1. Ag2CdSiSe3Te (space group Cm), at 1.5 GPa: HSE06 average volume per atom 26.5 Å^3/atom
2. LaSc3As4Se4 (space group Pm), +2.25% biaxial strain in the (010) plane, other dimensions held: PET-MAD-S 1.6 (machine-learned potential) strain energy 9.064 meV atom⁻¹, average in-plane stress (σxx + σyy)/2 (tensile > 0) 2.757 GPa
3. V2Ir3Zn (space group P4/mmm), at 1.5 GPa: PET-MAD-S 1.6 (machine-learned potential) average volume per atom 13.6 Å^3/atom
4. In3Ga3NP4As (space group P1), +0.75% biaxial strain in the (010) plane: r²SCAN+D4 calculated Eg^dir 0.623 eV
5. Y2Mn3FeSi4 (space group P-4m2), +3% shear strain between [001] and [110]: PBEsol mean nearest-neighbor separation 2.438 Å, shortest bond length from Si to its first coordination sphere 2.294 Å, d_max from Si to its first coordination shell 2.472 Å
6. TiMo2S2Se4 (space group P3m1): HSE06+D3(BJ) (remark: doubtful: it includes the strain energy of another functional's geometry) E_form -0.94 eV per atom
7. TaW5Mo4 (space group P4/mmm): PET-OMAD-S (machine-learned potential) compression modulus 270 GPa
8. CdLa2MnO6 (space group R3), R3 order with 57% unlike pairs: AM05 (remark: doubtful: it includes the strain energy of another functional's geometry) E_form -2.55 eV per atom